barium hexagallate (BaGa$_{12}$O$_{19}$) (space group P6$_{3}$mc, #186) by r2SCAN → 1D u$_{rms}$(Ba) at 0 K 0.034 angstrom, 1D u$_{rms}$(Ga) at 0 K 0.036 angstrom, 1D u$_{rms}$(O) at 0 K 0.051 angstrom
Li7VN4 (space group P42/nmc) by r2SCAN → average static dielectric constant 10.6, mean polar optical phonon energy 75 meV, ⟨ħω_ph⟩ 57 meV
calcium cyanate (CaC$_{2}$O$_{2}$N$_{2}$) (space group R3c, #161), at 300 K by r2SCAN → lattice thermal conductivity κ$_{L}$ in the a direction 0.91 W/mK, lattice thermal conductivity along the b axis 0.91 W/mK, κ$_{L}$ along c 0.80 W/mK
YInS3 (space group P21/m), holes by HSE06 + SOC → S (900 K, doping 1e+18 cm⁻³) 755 μV K⁻¹, S (900 K, doping 1e+19 cm⁻³) 557 μV K⁻¹, S (900 K, doping 1e+20 cm⁻³) 361 μV K⁻¹, S (900 K, doping 1e+21 cm⁻³) 179 μV K⁻¹